Computed values

crystal  symmetry  method  average volume per atom [A^3/atom]
Cd3S2Te  P3m1  r2SCAN-L  28.7
Ge5SSe3Te  I4mm  DFT-PBEsol  22.3
ordered Hf0.5Zr0.5Zn  P4/mmm  DFT-PBEsol  17.6
Ca2RhAgGa  Imm2  HISS  22.5